Q: What does DFT-r2SCAN give for hexagonal ScAl2B6 (P6/mmm, no. 191)?
A: The elastic constant (C11) is 548 GPa, the elastic constant (C12) is 106 GPa, the elastic constant (C13) is 25.3 GPa, the elastic constant (C33) is 397 GPa and the elastic constant (C44) is 83.1 GPa.

Q: What does DFT-r2SCAN give for monoclinic WMn2P12 (C2/c, no. 15)?
A: The elastic constant (C44) is 123 GPa, the elastic constant (C55) is 155 GPa, the elastic constant (C66) is 137 GPa, the elastic constant (C15) is 10.5 GPa, the elastic constant (C25) is 11.3 GPa and the elastic constant (C35) is -7.2 GPa.